Calculated properties

When SiPh(OMe)3 adsorbed on α-cristobalite SiO2(101) with 2.4 OSiMe3 and 2.4 OH per nm² (coverage 0.61 per nm², intact) is calculated with RPBE-D3//r2SCAN+rVV10 (remark: not checked against measurements; one of several forms of this termination), the energy of adsorption, negative when adsorption is favorable is -0.74 eV. We ran ωB97M-V//r2SCAN+rVV10 on SiI4 adsorbed on OH-terminated amorphous Al2O3 (7.2 OH nm⁻²) (not dissociated, surface concentration 0.90E14 cm-2) (remark: not checked against measurements; one small patch, and a learned potential made the glass; the surface is metastable, as it has a lower form; at best metastable, as a reacted form is lower in r2SCAN+rVV10) and found that its energy of adsorption, negative when adsorption is favorable is -0.88 eV. We ran vdW-DF2 on SiH(NMe2)3 adsorbed on bare Ru(0001) (not dissociated, surface concentration 0.99E14 cm-2) (remark: the same calculation in r2SCAN+rVV10 missed its lab check; at best metastable, as a reacted form is lower in r2SCAN+rVV10) and found that its energy of adsorption, negative when adsorption is favorable is -0.54 eV. We ran rev-vdW-DF2//r2SCAN+rVV10 on OH on the 2×1 reconstructed Si(100) surface terminated by one Cl per dimer atom (not dissociated, surface concentration 0.85E14 cm-2) (remark: not checked against measurements; at best metastable, as a reacted form is lower in r2SCAN+rVV10; a bond of the surface opens) and found that its energy of adsorption, negative when adsorption is favorable is -2.79 eV. When InCl3 adsorbed on hydroxylated monoclinic HfO2(-111), with 2.3 terminal OH and 2.3 bridging OH per nm² (coverage 0.76 per nm², intact) is calculated with r2SCAN+rVV10 (remark: not checked against measurements; counts from the monomer, though the vapour can be largely dimers), the energy of adsorption, negative when adsorption is favorable is -2.93 eV.